First-principles data

optPBE-vdW gives La2Sc2Bi2P in I4/mmm a N(E) within ~0.4 eV of E_F of 0.964 states/eV per atom.
mBEEF gives a slab cut parallel to the (010) plane of Ag2Sr2Ge (around 12 Å in thickness, indices relative to the ordered structure's axes) a N(E) within ~0.2 eV of E_F of 0.407 states/eV per atom.
r²SCAN predicts that a slab cut parallel to the (100) plane of FeSb2O6 (t ≈ 9 Å, outermost O atoms replaced with Se) has a N(E) within ~0.2 eV of E_F of 0.215 states/eV per atom, a DOS spin polarization near E_F of -82.03 % and a highest spin magnetic moment among all atomic sites of 3.718 Bohr magnetons.
SevenNet-0 (machine-learned potential) gives V3Lu2O8 in C2/m a Hill-averaged shear modulus G_H of 46.91 GPa, a VRH-averaged elastic modulus E of 127.7 GPa, a largest normal-mode wavenumber at the simulation cell's Brillouin-zone center of 614.5 cm^-1, a Poisson's ratio (Hill) of 0.361, a v_L (polycrystal) of 5.684 km/s and a transverse sound velocity v_t of the polycrystalline aggregate of 2.650 km/s.
r²SCAN gives FeSbO4 in Cmmm a net magnetization of 0.83 μB per atom.
PBEsol gives a neutral Sn antisite on the Bi site (Sn_Bi) in BiSnIn in P3m1 (simulation box of 27 atoms) an average outward relaxation of the first-neighbor shell around the defect of -0.021 Å and a greatest distance moved by any host atom of 0.036 Å.
PBEsol predicts that a (101)-oriented Pb2AlHf5 surface in I4/mcm (7.4 Å thin film) has a N(E) within ~0.2 eV of E_F of 0.942 states/eV per atom.
HSE12s predicts that the (100) surface of CaScTaIr2 in I-4m2 (6.5 Å film) has an E_vac − E_F of 3.73 eV.
r²SCAN gives La6As2SbBi3 in C2/m a heat of formation of -1.51 eV per atom.
PBEsol predicts that a neutral Pb vacancy (V_Pb) (next to 2 S and 4 Se) in Pb7S3Se4 in C2/m (28-atom host supercell, chemical potentials taken from the elemental phases) (remark: doubtful: it relaxed to a cell whose proportions differ from the given one's by over 8%) has a defect formation energy of 2.16 eV.
HSE03 predicts that Ga2Pd3Mg3 in Cmcm has a computed bandgap of 0.00 eV.
LDA predicts that substitutional Nb on the Si site (Nb_Si) (6-fold site) in gamma-Si3N4 in Fd-3m (16.7% Nb-doped) (remark: doubtful) has a net μ_spin per cell of 0.000 Bohr magnetons and a highest spin magnetic moment among all atomic sites of 0.000 Bohr magnetons.
TASK predicts that a (11-20)-oriented ScSH surface in P-6m2 (8.7 Å thin film) has a computed smallest direct gap of 2.436 eV.
PBEsol gives In2Au2Mg3Ge2 in Cm (remark: doubtful: the cell and its end members may not have kept one structure) an alloy formation enthalpy from the C2/m parent compounds Mg3Au2Ge4 and Mg3Au2In4 of 10.04 meV/atom.
r²SCAN gives a neutral Ge vacancy (next to 2 Si and 2 Sn) in SnSiGe2 in Pm (32-atom cell, from the pure elements) a defect formation energy of 2.13 eV.
vdW-DF3-opt1 predicts that Sn3RhCa3 in C2/m (remark: doubtful: it includes the strain energy of another functional's geometry) has a heat of formation of -0.73 eV per atom.
r²SCAN gives a (010)-oriented AgPt5Ca6 surface in Cmmm (22.0 Å thin film) a computed bandgap of 0.00 eV.
HSE06 predicts that a neutral Pd antisite on the Cu site (Pd_Cu) in Cu2Pd5Hf in C2/m (simulation box of 32 atoms) has a N(E) within ~0.4 eV of E_F of 0.138 states/eV per atom.
r²SCAN gives As substituting for S (site 2 of 4) in MgZn3S2Se2 in P3m1 (1 in 12) (remark: doubtful: the moment doesn't fit the electron count, so bands are partly filled on this k-mesh) a net μ_spin per cell of 0.556 Bohr magnetons and a highest spin magnetic moment among all atomic sites of 0.137 Bohr magnetons.
PBEsol gives Cu2Ni5Co3 in P3m1 a lattice parameter a of 2.463 Å and a c of 20.16 Å.
MACE-MPA-0 (machine-learned potential) gives a neutral La vacancy (V_La) in ZnLa2Ca in P4/mmm (32-atom host supercell, chemical potentials taken from the elemental phases) a defect formation energy of 1.40 eV.
HSE12 gives CuPt2 in I4/mmm a computed bandgap of 0.00 eV.
r²SCAN predicts that a neutral Zn antisite on the vanadium site (Zn_V) in Zn7V in Fm-3m (simulation box of 32 atoms) has an average outward relaxation of the first-neighbor shell around the defect of 0.020 Å and a greatest distance moved by any host atom of 0.020 Å.
mBEEF predicts that Pd4Sc5Si6 in C2/m has a N(E) within ~0.4 eV of E_F of 0.294 states/eV per atom.
HSE06 predicts that a (010)-oriented AgLaCaTe3 surface in P21/m (6.5 Å thin film) (remark: doubtful: it includes the strain energy of another functional's geometry) has a γ_surf of 0.69 J/m².
HSE06 predicts that a neutral Se vacancy (V_Se) (site 4 of 5) in Pb2Se5 in P1 (supercell of 35 atoms, under lead-rich conditions) has a defect formation energy of -0.08 eV.
rVV10 gives a sheet of Ta2W3S8Se2 in Cm (1 layer) a valence band maximum below the vacuum level of 5.79 eV.
optB88-vdW predicts that a neutral W vacancy (V_W) in Ru3WGe4 in R3 (32-atom host supercell, chemical potentials taken from the elemental phases) (remark: doubtful: it includes the strain energy of another functional's geometry) has a defect formation energy of -1.21 eV.
HSE06 gives Gd2Te3 in Pnma a net magnetization of 2.80 μB per atom.
r²SCAN predicts that VNa3Br6 in C2 has a lattice parameter a of 7.182 Å, a lattice parameter b of 12.14 Å, a c of 7.102 Å, a mass density of 3.428 g/cm³, an average nearest-neighbor distance of 2.674 Å and a β angle of the conventional unit cell of 110.3 °.
PET-MAD-S 1.6 (machine-learned potential) gives a (100)-oriented SnMg2SrSi surface in I4mm (4.6 Å thin film) a γ_surf of 0.86 J/m².
SevenNet-0 (machine-learned potential) predicts that Hg substituting for Al (site 2 of 3) in In4Al3P3As4 in Cm (1 in 9) has a substitution energy of 1.31 eV.